Computed values

Formula & Symmetry & Case & Method & Remark & Result \\
\hline
H–Si(100)(2×1) with one Si–H bond per dimer atom & - & In atom (in CH3In; bonded to C, and to 2 Si of the surface) of reacted InMe3 (split into CH3In (on Si) and 2 × CH3 (on Si)), coverage 0.85 per nm² & r2SCAN ΔSCF on r2SCAN+rVV10 geometries & its lab check passed, but had no case like this; its calibration, in a metal, may not carry over; other products may be lower & binding energy E$_b$ of the indium 3d5/2 level with respect to the vacuum level of the surface without adsorbates (calibrated to one measured line) 449.13 eV \\
an N dangling bond (backed by two Si) with added H near the interface of Si3N4 on Si(001) & - & 0.7 Å into the Si from interface 1 & DFT-HSE06 & one site in one model; a lower structure may be missing; this method missed its lab check & H detachment energy to a free atom (electron chemical potential at Si midgap, positive if bound) 3.69 eV; BE relative to gas-phase atomic H (E$_C$ − E$_F$ = 0 in Si, positive = favorable binding) 3.12 eV \\
CCC adsorbed on Al/Ni-terminated NiAl(110) & - & - & r2SCAN+rVV10//rev-vdW-DF2 & the same calculation in rev-vdW-DF2 missed its lab check & reaction energy of formation from gaseous CH$_4$ and gaseous H$_2$ 6.54 eV \\
gaseous CF3CF=CH2 & - & name: 2,3,3,3-tetrafluoropropene & r2SCAN-D4//ωB97X-D3(BJ) & - & ionization energy (adiabatic) 10.48 eV \\
vacancy-compensated Zn-doped Hf$_{0.5}$Zr$_{0.5}$O$_2$ (monoclinic, P21/c) with 9.38% Zn on cation sites and 4.69% vacancies on O sites & - & stress-free, one quasi-random Zr15Hf14Zn3O61 cell & r2SCAN+rVV10 & not checked against measurements & theoretical energy gap (counting any defect levels) 4.0 eV \\
CH$_2$* → CH* + H* on Ru/Si-terminated RuSi(110) with the CsCl structure & - & - & harmonic transition-state theory on RPBE//rev-vdW-DF2 & - & base-10 logarithm of the forward reaction rate constant in s⁻¹ at 200 °C 10.7; base-10 logarithm of the forward reaction rate constant in s⁻¹ at 300 °C 11.2; base-10 logarithm of the forward reaction rate constant in s⁻¹ at 400 °C 11.5; log10(k$_{rev}$/s⁻¹) at 300 °C, per site at unit coverages 11.2 \\
bare (110) face of tungsten & - & reaction Ru(EtCp)(NC4H4) → C11H12NRu* + H* (by C-H scission; Ru(EtCp)(NC4H4) = (ethylcyclopentadienyl)(pyrrolyl)ruthenium), 1.13 nm² cell, gas at 10 Pa & transition-state theory on rev-vdW-DF2//r2SCAN+rVV10 & this method missed its lab check on sticking probabilities; assumes that the H is carried off; crowded by its periodic images; the adsorbed molecule has a nearly broken bond; with estimated vibrations & log10 of the net rate per site in s⁻¹ at 150 °C, ignoring competing reactions -1.5; log10 of the net rate per site in s⁻¹ at 250 °C, ignoring competing reactions 1.2; log10 of the net rate per site in s⁻¹ at 350 °C, ignoring competing reactions 3.1; log10 of the net rate per site in s⁻¹ at 450 °C, ignoring competing reactions 3.9 \\
C & #227 & Ge on a lattice site ($\mathrm{Ge_{C}}$), neutral & DFT-r2SCAN & - & on-site IFC of Ge (isotropic) 53.8 eV/Å² \\
InGaZnO$_4$ with an amorphous structure & - & hydroxyl's O at interstitial H (charge +1) & LAK with a full core hole on r2SCAN geometries & such values missed their lab check; a learned potential made the glass; some sites aren't minima in HSE06; some sites include a lasting rearrangement of the glass & mean shift of the O K-edge absorption onset for the 4 sites coordinated by 1 Ga and 1 Zn, relative to the same atom in the defect-free structure 1.80 eV; mean shift of the O K-edge absorption onset for the 7 sites coordinated by 1 Ga and 2 Zn, relative to the same atom in the defect-free structure 2.07 eV; mean shift of the O K-edge absorption onset for the 6 sites coordinated by 2 In and 1 Ga, relative to the same atom in the defect-free structure 2.11 eV; mean shift of the O K-edge absorption onset for the 4 sites coordinated by 2 In and 1 Zn, relative to the same atom in the defect-free structure 1.97 eV; shift of the onset of the O K-edge absorption (relative to the same atom without the defect, mean over the 3 sites where it's bonded to 3 In) 2.15 eV; mean shift of the O K-edge absorption onset for the 8 sites coordinated by 1 In and 1 Ga, relative to the same atom in the defect-free structure 1.98 eV \\
zinc and vanadium co-doped zinc blende AlN, 16.7 at.% Zn and 8.33 at.% V on the cation sublattice & - & stress-free, one quasi-random Al36Zn8V4N48 cell & HSE06 on r2SCAN+rVV10 geometries & not checked against measurements; a structure has almost no gap, so the k-mesh may be too coarse & energy referenced to the wurtzite polymorph 86.1 meV per formula unit \\
anatase TiO2 with 1 Al for Ti and 1 interstitial Li in 8 formula units & - & lowest arrangement found, stress-free, space group P222, the ideal anatase cell's axes a ≤ b & DFT-PBEsol & the same calculation in PBEsol on the r2SCAN+rVV10 structure missed its lab check & electronic contribution to the permittivity along a 6.32; b-axis optical permittivity 6.32; high-frequency relative permittivity parallel to the c axis 5.80 \\
amorphous InGaZnO_x (In/Ga/Zn molar ratio 1/3/6) & - & O atom (bonded to 3 Ga; 2.87 Å from the defect) at an O vacancy holding two H (charge 0; as two H on metals; the missing O was bonded to 1 Ga and 3 Zn; nearest metals Ga at 1.9 Å, Zn at 2.0 Å, Zn at 2.0 Å, Zn at 2.3 Å and Ga at 3.4 Å) & HSE06 on r2SCAN geometries & such values missed their lab check; a learned potential made the glass & ¹⁷O quadrupolar coupling constant C_Q 6.20 MHz \\
amorphous InGaZnO_x (In/Ga/Zn molar ratio 2/1/2) & - & O atom (bonded to 2 In and 1 Zn; 3.75 Å from the defect) at an O vacancy holding two H (charge +2; as one H on metal and a hydroxyl; the missing O was bonded to 2 In, 1 Ga and 1 Zn; nearest metals Zn at 1.9 Å, In at 2.2 Å, Ga at 2.4 Å, In at 2.6 Å and Zn at 3.2 Å) & LAK on r2SCAN geometries & such values missed their lab check; a learned potential made the glass & ¹⁷O quadrupolar coupling constant C_Q 4.65 MHz \\
rutile-phase TiO$_2$ containing 2 Al in place of Ti and 1 vacant O site per 8 formula units & - & lowest arrangement found, (110) film clamped to the lattice of SnO2, space group P1 & HSE06 on r2SCAN+rVV10 geometries & not checked against measurements & theoretical energy gap 3.9 eV \\
gaseous CFClBrI & - & name: bromochlorofluoroiodomethane & ωB97M-V without VV10//ωB97X-D3(BJ) & not checked against measurements & isotropic static electronic polarizability 12.5 Å3 \\
dehydrated amorphous SiO$_2$ surface exposing strained silicon atoms and bearing 1.4 free OH groups per square nanometer & - & Si atom (bonded to 3 C and N; one of 2 alike) of intact adsorbed SiMe3(NHSiMe3), coverage 0.69 per nm² & HSE06 ΔSCF on r2SCAN+rVV10 geometries & its lab check passed, but had no case like this; one small patch, and a learned potential made the glass; the surface is metastable, as it has a lower form & binding energy E$_b$ of the silicon 2p3/2 level with respect to the vacuum level of the surface without adsorbates (calibrated to one measured line) 107.19 eV; E$_B$(Si 2p3/2) − E$_B$(substrate Si 2p3/2) -1.66 eV \\
surface reaction Ti(NH)Cl$_3$(ads) → Ti(HCl)NCl$_2$(ads) on TiN(100) with N/Ti termination & - & - & harmonic transition-state theory on RPBE//rev-vdW-DF2 & - & base-10 logarithm of the forward reaction rate constant in s⁻¹ at 200 °C -8.7; base-10 logarithm of the forward reaction rate constant in s⁻¹ at 300 °C -4.7; base-10 logarithm of the forward reaction rate constant in s⁻¹ at 400 °C -1.9 \\
gaseous Mo(iPr)F5 & - & - & PBE0-D3(BJ) & - & dipole moment 3.64 D; HOMO eigenvalue -8.56 eV; theoretical HOMO-LUMO energy gap 4.16 eV; ZPVE 278.0 kJ/mol; standard entropy S° at 298 K 444 J/(mol K); harmonic frequency of the mode with the highest IR intensity 724 cm⁻¹ \\
Mg/Si co-substituted wurtzite AlN with cation-site fractions of 4.17% Mg and 4.17% Si & - & stress-free, one quasi-random Al44Mg2Si2N48 cell, uniform polarization reversal through the layered hexagonal structure & DFT-r2SCAN & the same calculation in r2SCAN+rVV10 missed its lab check; real films switch at far lower fields & intrinsic coercive field from max. dE/dP along the path, forward switching 33.8 MV/cm; backward-switching intrinsic E$_c$, from the steepest gradient of the energy–polarization path 33.5 MV/cm \\
reaction CH3CH(CH3)NC(CH3)(O)NCH(CH3)CH3* → iPr-amd* + O* on Cu(111) & - & iPr-amd: N,N'-diisopropylacetamidinate & harmonic transition-state theory on r2SCAN+rVV10//rev-vdW-DF2 & the same calculation in rev-vdW-DF2 missed its lab check on barriers & base-10 logarithm of the forward reaction rate constant in s⁻¹ at 200 °C 12.3; base-10 logarithm of the forward reaction rate constant in s⁻¹ at 300 °C 12.4; base-10 logarithm of the forward reaction rate constant in s⁻¹ at 400 °C 12.4; log10(k$_{rev}$/s⁻¹) at 300 °C, per site at unit coverages -0.5 \\
the gas-phase dissociative ionization e⁻ + AsFBr2 → AsBr2 + F⁺ + 2 e⁻ & - & - & ωB97M-V//ωB97X-D3(BJ) & not checked against measurements & thermodynamic threshold (T = 0 K) 21.84 eV \\
pair of neutral H and Rb atoms in vacuum & - & lowest electronic state found, relative to the separate atoms & scalar-relativistic r2SCAN & not checked against measurements & interaction energy ΔE$_{int}$ at 1.2 Å 5.594 eV; interaction energy ΔE$_{int}$ at 1.3 Å 3.654 eV; interaction energy ΔE$_{int}$ at 1.4 Å 2.191 eV; interaction energy ΔE$_{int}$ at 1.5 Å 1.076 eV; interaction energy ΔE$_{int}$ at 1.6 Å 0.228 eV; interaction energy ΔE$_{int}$ at 1.8 Å -0.886 eV \\
bare W(110) versus amorphous SiO2 with 4.1 OH per nm² & - & initial uptake of (cyclopentadienyl)tris(dimethylamido)hafnium after the inhibitor C6H6 (100 Pa; a layer with a one-molecule gap in each cell wherever it stays), precursor at 10 Pa & transition-state theory on optB88-vdW//r2SCAN+rVV10 (no better than guessing on published processes) & r2SCAN+rVV10 missed its lab check on sticking probabilities; first steps on ideal surfaces, not a film's selectivity; one patch of a glass that a learned potential made; the slab has a lower form; this approach missed its lab check on selectivity; uptake on W(110) is rough & log10(R_W(110)/R_SiO$_2$) for uptake at 250 °C -4.1; log10(R_W(110)/R_SiO$_2$) for uptake at 350 °C -5.1 \\
Sc$_3$OsC$_4$ & #12 & r2SCAN structure, axes b < c < a & r2SCAN + Boltzmann transport with a constant mean free path & this method missed its lab check; may not be converged; the bands' parts of the mean Hall coefficient nearly cancel, so unequal scattering could change even its sign; so anisotropic that a polycrystal's value can lie far from the mean & apparent carrier density 1/(e·abs(⟨R$_H$⟩)) at 295 K 7.27 ×10²² cm⁻³; Hall mobility at 295 K normalized to a 1 nm mean free path 0.334 cm2/V·s \\